Hf2SiC3 [No. 8] by PW91 -> DOS near E_F (about ±0.2 eV) 0.341 states/eV per atom
Fe6CoPt [No. 123], under uniaxial strain of -1% in the [110] direction by PBE -> DOS near E_F (about ±0.2 eV) 0.608 states/eV per atom, spin polarization around the Fermi energy -45.12 %, highest spin magnetic moment among all atomic sites 2.750 Bohr magnetons, energy relative to the unstrained structure 0.581 meV per atom, uniaxial stress (+ tensile, − compressive) -1.396 GPa
HfPd5 [No. 216], at 10 GPa by LDA -> DOS near E_F (about ±0.2 eV) 0.663 states/eV per atom
Pd2GeBi [No. 8], under uniaxial strain of -1% in the [100] direction by PBE -> DOS near E_F (about ±0.2 eV) 0.353 states/eV per atom, energy relative to the unstrained structure 0.364 meV per atom, uniaxial stress (+ tensile, − compressive) -0.567 GPa
CaHgBiF [No. 129] by SCAN -> DOS near E_F (about ±0.2 eV) 0.186 states/eV per atom
Ta [Im-3m] by revPBE -> DOS near E_F (about ±0.2 eV) 1.296 states/eV per atom, ⟨v_F⟩ 6.125 10⁵ m/s
NbWS4 [No. 8], under uniaxial strain of -1.5% in the [010] direction by GFN1-xTB (tight binding) -> DOS near E_F (about ±0.2 eV) 0.677 states/eV per atom, energy relative to the unstrained structure 1.451 meV per atom, uniaxial stress (+ tensile, − compressive) -2.287 GPa
W3Ge2Si4 [No. 12] by PBEsol (remark: doubtful) -> DOS near E_F (about ±0.2 eV) 0.128 states/eV per atom
HfZr3N4 [No. 12] by WC -> DOS near E_F (about ±0.2 eV) 0.324 states/eV per atom
Fe3CoB4 [No. 6], under uniaxial strain of +2% in the [001] direction by LDA -> DOS near E_F (about ±0.2 eV) 0.674 states/eV per atom, spin polarization around the Fermi energy -68.26 %, highest spin magnetic moment among all atomic sites 1.318 Bohr magnetons
B2 nickel monoaluminide, under uniaxial strain of +1% in the [111] direction by PBEsol -> DOS near E_F (about ±0.2 eV) 0.408 states/eV per atom, ⟨v_F⟩ 7.443 10⁵ m/s, energy relative to the unstrained structure 1.043 meV per atom, uniaxial stress (+ tensile, − compressive) 2.945 GPa
In2PN [No. 160], at 1 GPa by PBE -> DOS near E_F (about ±0.2 eV) 0.122 states/eV per atom
W5Mo2 [No. 69], (100)-plane biaxial strain: +2.25%, cell clamped out of plane by PBE -> DOS near E_F (about ±0.2 eV) 0.514 states/eV per atom, energy relative to the unstrained structure 33.51 meV per atom, average in-plane normal stress (+ tensile, − compressive) 14.08 GPa
In4GaAsSb4 [R-3m], at 1 GPa by LDA -> DOS near E_F (about ±0.2 eV) 0.564 states/eV per atom
RuNi3Ge3Si [No. 6], (001)-plane biaxial strain: +2.4%, cell clamped out of plane by PBEsol -> DOS near E_F (about ±0.2 eV) 0.323 states/eV per atom, energy relative to the unstrained structure 17.40 meV per atom, average in-plane normal stress (+ tensile, − compressive) 8.561 GPa
B2 TaRu [No. 221] by rSCAN -> DOS near E_F (about ±0.2 eV) 1.510 states/eV per atom, ⟨v_F⟩ 3.398 10⁵ m/s